formula	system	theory	remark	result
O dangling bond (back-bonded to two Hf atoms) with added H near the amorphous HfO2/monolayer MoS2 interface	1.5 Å deep in a-HfO2, measured from interface 2	HSE06+D3(BJ)	one site in one model; a lower structure may be missing; not checked against measurements	ΔE of passivation with a H2 molecular reference at EF = E_midgap(1L MoS2), negative = exothermic -2.27 eV
C substituting for O, with H added, near the a-HfO2/a-InGaZn4O7 interface	3.7 Å deep in a-InGaZn4O7, measured from interface 1	HSE06	one site in one model; includes a wider rearrangement of the stack; an unsure charge correction; the passivant doesn't stay bonded at the defect; not checked against measurements	passivation reaction energy referenced to H2 molecules, with the Fermi level at mid-gap of amorphous InGaZn4O7 (negative = exothermic) -2.37 eV
Ga vacancy with added 2 H near the interface of SiO2 on the polar faces of GaN	3.3 Å from the SiO2/Ga-face GaN(0001) interface (interface 1), on the GaN side	HISS	one site in one model; not checked against measurements	reaction energy ΔE of passivation by atom exchange with H2 molecules, for a Fermi level in the middle of the GaN band gap (ΔE < 0 if exothermic) -5.28 eV
V_O–H pair near the amorphous SiO2/β-Ga2O3(-201) heterointerface	depth 1.0 Å in β-Ga2O3 (from interface 1)	r2SCAN	one site in one model; the passivant doesn't stay bonded at the defect; an unsure charge correction; its depth differs with its charge; not checked against measurements	passivation reaction energy (negative if exothermic) exchanging atoms with H2 molecules (Fermi level at mid-gap of β-Ga2O3) -0.79 eV
V_Si-3H complex near the HfSiO4/Si(001) interface	3.1 Å deep in Si, interface 1, top HfSiO4/Si(001) interface	r2SCAN	one site in one model; includes a wider rearrangement of the stack; the defect moves or rebonds away from this site; not checked against measurements	energy of the passivation reaction with respect to free H2 molecules, for a Fermi level at the center of the Si bandgap (negative values exothermic) -0.73 eV
Ga DB (N_3 back-bonds) with added H near the Al2SiO5/GaN(0001) interface	0.8 Å from the Al2SiO5/Ga-face GaN(0001) interface (interface 1), on the GaN side	HSE06	one site in one model; a lower structure may be missing; not checked against measurements	reaction energy ΔE of passivation by atom exchange with H2 molecules, for a Fermi level in the middle of the GaN band gap (ΔE < 0 if exothermic) 0.46 eV
C vacancy with added 4 H near the interface of SiO2 on the polar faces of 4H-SiC	3.8 Å deep in 4H-SiC, interface 1, Si-face (0001) 4H-SiC/SiO2	r2SCAN	one site in one model; not checked against measurements	passivation energy E_pass vs. H2 molecules at EF = Ev + Eg/2 of 4H-SiC (exothermic if negative) -0.77 eV
Ga vacancy with added 3 H near the interface of pseudomorphic Al0.25Ga0.75N on GaN(0001)	4.2 Å into the Al0.25Ga0.75N from interface 1, the Ga face, (0001), of GaN against Al0.25Ga0.75N	HSE06	one site in one model; not checked against measurements	reaction energy ΔE of passivation by atom exchange with H2 molecules, for a Fermi level in the middle of the GaN band gap (ΔE < 0 if exothermic) -7.18 eV
Si dangling bond (backed by three O) after H addition, near the SiO2/Si(110) interface (model 2)	3.5 Å deep in a-SiO2, measured from interface 1	HISS	one site in one model; a lower structure may be missing; the same calculation in HSE06 missed its lab check	energy of the passivation reaction with respect to free H2 molecules, for a Fermi level at the center of the Si bandgap (negative values exothermic) -1.74 eV
a Si dangling bond (backed by two N and one O) with added H near the interface of Si2N2O on Si(001)	3.4 Å into the amorphous Si2N2O from interface 2	HISS	one site in one model; a lower structure may be missing; not checked against measurements	energy of the passivation reaction with respect to free H2 molecules, for a Fermi level at the center of the Si bandgap (negative values exothermic) -0.25 eV
V_O carrying 2 extra H atoms near the HfO2/Ge(001) heterointerface	a-HfO2, 0.4 Å from interface 1 = upper Ge(001) surface in contact with HfO2	HISS	one site in one model; the passivant doesn't stay bonded at the defect; not checked against measurements	energy of the passivation reaction with respect to free H2 molecules, for a Fermi level at the center of the Ge bandgap (negative values exothermic) -1.74 eV
H-decorated O vacancy close to the interface of GeO2 on Ge(001)	0.4 Å deep in a-GeO2, measured from interface 1	HSE06	one site in one model; the passivant doesn't stay bonded at the defect; not checked against measurements	energy of the passivation reaction with respect to free H2 molecules, for a Fermi level at the center of the Ge bandgap (negative values exothermic) -0.08 eV